Calculated properties

compound, symmetry, method, isotropic aggregate VP [km s⁻¹], transverse sound velocity vt of the polycrystalline aggregate [km s⁻¹], θD from elastic constants [K]
CdHgZn4Se2Te4, "C2, #5", PBEsol, 3.567, 1.829, 200.9
NbMo4Si, "Amm2, #38", PBEsol, 6.145, 2.885, 391.0